Simulation summary

r²SCAN+rVV10 run on pristine (0001) facet of β-phase Si3N4, surface Si atom (bonded to H and 3 N; 0.2 Å below the adsorbate-free surface's top heavy atom) beside reacted EtSH (split into C2H5S (on N and Si) and H (on Si)), 0.67 nm⁻² coverage (remark: the surface is metastable, as it has a lower form; other products may be lower) finished: bond length d(Si-H) = 1.46 Å, min. Si-N bond distance = 1.73 Å, distance from Si to its farthest bonded N neighbor = 1.79 Å
HSE06 on r²SCAN geometries run on amorphous oxide with a metal composition of In:Ga:Zn = 1:3:2, metal atom (of those within 4 Å) whose 1s level changes most at interstitial H (charge +1) (remark: such values missed their lab check; a learned potential made the glass) finished: maximum magnitude of C_Q(⁷¹Ga) over 8 such Ga sites = 36.7 MHz, 1σ spread of the ⁷¹Ga NQCC (C_Q, absolute value) across 8 Ga-occupied sites = 9.9 MHz
vdW-DF2 run on HF adsorbed on bare Mo(110), coverage 0.89 per nm², intact (remark: the same calculation in r2SCAN+rVV10 missed its lab check; at best metastable, as a reacted form is lower in r2SCAN+rVV10) finished: binding energy to the surface (negative if bound) = -0.23 eV
harmonic transition-state theory on r²SCAN+rVV10//rev-vdW-DF2 run on reaction H2O* + O* → 2 OH* on Si-terminated tetragonal MoSi2(112) (remark: the same calculation in rev-vdW-DF2 missed its lab check on barriers) finished: log₁₀(k_−1/s⁻¹), reverse step, per site with θ = 1 for each reacting adsorbate, T = 300 °C = -0.1
rev-vdW-DF2//r²SCAN+rVV10 run on amorphous SiO2 with 4.1×10¹⁴ OH/cm², reaction C2H2N3* + H2O → triazole + OH* at a full inhibitor layer of 1,2,4-triazole (bound by triazole + OH* → C2H2N3* + H2O; 3.4 per nm²), 1.45 nm² supercell (remark: r2SCAN+rVV10 missed its lab check on layers' densities and losses; one patch of a glass that a learned potential made; the slab has a lower form) finished: transition-state energy relative to the adsorbed state = 0.26 eV, apparent activation energy relative to the separated reactants = -0.36 eV, reaction energy with the products still adsorbed, referenced to the separated reactants = -0.96 eV, energy of the separated products relative to the separated reactants = -0.38 eV, ΔE_des (gaseous product) = 0.58 eV
DFT-r2SCAN run on carbon (space group Fd-3m, cubic), under [210] uniaxial tensile stress (remark: past the first instability in r2SCAN) finished: effective elastic modulus of the slowest sound wave at tensile strain ε = 20% = -4.6 GPa
harmonic transition-state theory on optB88-vdW//rev-vdW-DF2 run on SiH3SiHSiH3(ads) → SiH3SiH(ads) + SiH3(ads) on mixed-terminated (Ni/Si) NiSi(111) (remark: the same calculation in rev-vdW-DF2 missed its lab check on barriers; an earlier saddle may be higher) finished: base-10 logarithm of the forward reaction rate constant in s⁻¹ at 200 °C = 6.6, base-10 logarithm of the forward reaction rate constant in s⁻¹ at 300 °C = 7.7, base-10 logarithm of the forward reaction rate constant in s⁻¹ at 400 °C = 8.4, log₁₀(k_−1/s⁻¹), reverse step, per site with θ = 1 for each reacting adsorbate, T = 300 °C = 3.4
r²SCAN+rVV10 on rescaled r²SCAN geometries run on trinickel aluminide (space group Pm-3m, cubic), Cl trapped at a vacancy of Al, Cl coordinated by 12 Ni, vacancy formation energy included, Cl referenced to Cl2 gas and removed Al to elemental Al (remark: not checked against measurements; run without spin, though r2SCAN would give the crystal moments) finished: solution energy without ZPE correction = 4.01 eV, ΔE_sol (with r2SCAN ZPE correction) = 4.02 eV
ωB97M-V//ωB97X-D3(BJ) run on gaseous Ga(NMe2)2, name: bis(dimethylamido)gallium (remark: not checked against measurements) finished: ionisation energy (vertical) = 7.29 eV, adiabatic IP = 6.20 eV, vertical electron affinity (VEA) = 1.12 eV, adiabatic electron affinity EA_ad = 1.69 eV, vertical photodetachment energy of the anion = 2.01 eV
r²SCAN on r²SCAN+rVV10 geometries run on 2H-WSe2 (space group P63/mmc) with Ta replacing 2% of the W atoms (3.2×10²⁰ cm⁻³), bulk layered host at its undoped r2SCAN+rVV10 lattice constants, regularly spaced neutral dopants, without spin-orbit effects (remark: not checked against measurements) finished: valence-band shift ΔE_v relative to the undoped crystal, aligned at the host cores = 0.042 eV, Bloch character retained by the valence band edge = 97 %, Ta character of the VBM = 2.5 %, E_C(doped) − E_C(undoped) with the host cores aligned = 0.018 eV, spectral weight retained by the conduction band edge = 99 %, CBM weight on Ta = 0.4 %
ωB97M-V//ωB97X-D3(BJ) run on the gas-phase dissociation WSCl⁻ → WCl + S⁻ (remark: not checked against measurements; a ground state's spin is unsure) finished: ΔE_diss(0 K) = 5.58 eV
DFT-r2SCAN run on non-crystalline InGaZnO4 formed by cooling at 3 kelvin per picosecond, Zn atom (bonded to 4 O; 1.78 Å from the defect) at an O vacancy (charge 0; the missing O was bonded to 1 In, 1 Ga and 1 Zn; nearest metals Ga at 1.5 Å, Zn at 1.8 Å, In at 1.8 Å, In at 3.4 Å and Zn at 3.4 Å) (remark: such values missed their lab check; a learned potential made the glass) finished: ⁶⁷Zn quadrupole coupling C_Q (eQV_zz/h) = -13.3 MHz, η_Q = 0.42
r²SCAN+rVV10//rev-vdW-DF2 run on CH3C(CH3)NCHCH adsorbed on Si-terminated NiSi2(111) (remark: the same calculation in rev-vdW-DF2 missed its lab check) finished: ΔE_f (vs. CH4(g), NH3(g), H2(g)) = 5.35 eV
DFT-r2SCAN run on silicon (space group Fd-3m, cubic), under [210] uniaxial tensile stress finished: initial modulus of elasticity = 158 GPa
r²SCAN+rVV10 run on HF on rutile GeO2(110) with a fluorinated surface of 5.6 terminal and 5.6 bridging F per nm², 0.93 intact molecules per nm² (remark: not checked against measurements; depends on the slab's thickness) finished: binding energy to the surface (negative if bound) = -0.35 eV
optB86b-vdW on r²SCAN geometries run on hafnium nitride (space group Fm-3m, cubic), Ni diffusing by the vacancy mechanism, Hf-site substitutional–vacancy pair, vacancy also on the Hf site (remark: not checked against measurements; activation energies built on it missed their lab check) finished: migration energy for three-dimensional diffusion = 2.86 eV, highest transition-state energy among the impurity hops, referenced to the ground-state impurity–vacancy complex = 2.86 eV